Simulation summary

formula & functional & cohesive energy with spin-orbit coupling [eV/atom] \\
\hline
wolframite-type W2ScNaO8 & DFT (r2SCAN) & 6.26 \\